Simulation summary

At the RPBE on rescaled r²SCAN geometries level, the N-N pair (interstitial N) in Ru (P63/mmc) (96-site supercell, 2.58 Å apart, sharing 3 host neighbours, each N beside 6 Ru) (remark: not checked against measurements) shows a binding energy (positive for attraction) of -0.281 eV. At the DFT (r2SCAN) level, the CsCl-type NiAl(110)/3.4 N atoms per nm²/CsCl-type NiAl(110) junction (listed from the bottom up, close-packed rows parallel) (remark: an idealized interface) shows a σ_Bader(N) of -8.0 e/nm². At the r²SCAN+rVV10 level, a short-circuited SrVO₃/BaTiO₃/SrVO₃ (001) capacitor with a tetragonal P4mm film and SrO-terminated electrodes (17 cation planes thick, ending in TiO2, cubic perovskite SrVO3 strained to fit the film, abrupt single-domain model, at the interface that the polarization points toward) (remark: not checked against measurements) shows a Ti(film)–O(electrode) contacts per unit interface area of 6.4 per nm², a min. contact length (film Ti to electrode O) of 1.86 Å, an interatomic distance averaged over Ti(film)···O(electrode) contacts of 1.86 Å, an O(film)–Sr(electrode) contacts per unit interface area of 25.4 per nm², a min. contact length (film O to electrode Sr) of 2.78 Å and an interatomic distance averaged over O(film)···Sr(electrode) contacts of 2.78 Å. At the r²SCAN+rVV10 level, XeF₂ adsorption on TiN(111) carrying a complete O overlayer in the positions of the next N plane (coverage 1.08 per nm², intact) (remark: an idealized termination; at best metastable, as a reacted form is lower in r2SCAN+rVV10) shows a shortest nonbonded distance from F of the adsorbed species to Ti of the substrate surface of 3.28 Å and a largest Xe-F bond length change upon adsorption of 0.008 Å. According to r²SCAN+rVV10, Si-doped polar orthorhombic (Pca2_1) ZrO₂ with Si on 3.12% of the cation sites and uncompensated vacancies on 1.56% of the O sites (stress-free, one quasi-random Zr31SiO63 cell, single domain, axis 1 the long one and 3 along the polarization as counted from fluorite) (remark: not checked against measurements) has an e33 piezoelectric coefficient of -1.77 C/m², an e31 piezoelectric coefficient of -1.45 C/m², an e32 piezoelectric coefficient of -1.56 C/m², an e15 piezoelectric coefficient of -0.26 C/m² and an e24 piezoelectric coefficient of 1.12 C/m². According to DFT (PBEsol), Zr on Al's site paired with one Al vacancy in ZrAl (Cmcm) (remark: not checked against measurements) has a binding energy of the complex (Al vacancy and Zr on Al's site, energy cost of separating the pair) of 0.39 eV. At the HSE06 on r²SCAN geometries (VASP) level, C on Ga's site at the extrinsic stacking fault on (111) in GaAs (F-43m) (charge +1, relative to its site in the bulk on the polar fault's lower-energy side) (remark: not checked against measurements; uncertain by about 0.005 eV from the potential step across the fault) shows a relative defect energy ΔE at a cubic (k) site 1.2 Å from the fault mid-plane towards the anion-polar face of -0.017 eV, a site energy at 2.0 Å from the fault center toward the cation face (hexagonal stacking) of 0.022 eV and a relative energy of the site with local cubic stacking 5.3 Å from the fault midplane on the cation-face side of -0.033 eV. According to DFT (r2SCAN), shear displacement of 1/2[1-10] across the (111) slip plane in SiC (silicon carbide) (F-43m, No. 216) (in the shuffle set, with 2×10²⁰ free holes per cm³) has a magnitude of the slip vector of 3.080 Å. At the r²SCAN-D4//ωB97X-D3(BJ) level, the reaction RuHCl₂(g) + e⁻ → RuHCl⁺(g) + Cl(g) + 2e⁻ (remark: not checked against measurements) shows a thermochemical threshold at 0 K of 12.45 eV. At the DFT (PBEsol) level, Y4PtGa12 (Im-3m) (r2SCAN structure) shows a ρ₀λ product (constant mean free path approximation) of 26.8 ×10⁻¹⁶ Ω m². At the DFT (LDA) level, perovskite-type SrTiO₃ ((111) film at +2% biaxial strain, space group P1, pseudocubic axes a ≤ b ≤ c) (remark: the same calculation in PBEsol on the r2SCAN+rVV10 structure missed its lab check; functionals give different space groups) shows an optical dielectric constant ε_opt (E ∥ a) of 6.12, an ε^∞_bb of 6.23 and an optical-frequency dielectric constant for E ∥ c of 6.19. According to DFT (PBEsol), Pca2₁ HfO₂ with Gd on 6.25% and Nb on 6.25% of the cation sites (stress-free, one quasi-random Hf28Gd2Nb2O64 cell, single domain, axis 1 the long one and 3 along the polarization as counted from fluorite) (remark: not checked against measurements) has a C44 of 87 GPa, a C55 of 87 GPa and a C66 of 126 GPa. At the a collision-limit estimate on ωB97M-V//PBE0-D3(BJ) level, the gas-phase reaction InFCl2 → InCl2 + F (remark: not checked against measurements) shows a log10 k∞ (s⁻¹), upper bound, 200 °C of -31.4, a log10 k∞ (s⁻¹), upper bound, 300 °C of -23.0 and a log10 k∞ (s⁻¹), upper bound, 400 °C of -17.1. At the ωB97M-V//ωB97X-D3(BJ) level, the gas-phase dissociation SbMe2(NCO)⁻ → SbMe2⁻ + NCO (remark: not checked against measurements) shows a D(0 K) of 3.19 eV. At the rev-vdW-DF2 level, cyclo[CH₂CH₂CH₂CH₂CH₂]* → cyclo[CH₂CH₂CH₂CH₂CH]* + H* on the Si-terminated (111) surface of NiSi₂ shows a C–H distance in the transition state, breaking bond of 1.51 Å, a modulus of the imaginary harmonic frequency of the transition structure on a rigid slab of 1201 cm⁻¹, a total net Bader charge of the adsorbed species in the TS geometry of -0.35 e and a ZPE correction to the forward barrier of -0.15 eV. At the B2GP-PLYP-D3(BJ)//ωB97X-D3(BJ) level, the gas-phase dissociation InMeF(dmp) → InMe(dmp) + F (dmp: 3-dimethylaminopropyl) (remark: not checked against measurements) shows a BDE at 0 K of 5.45 eV.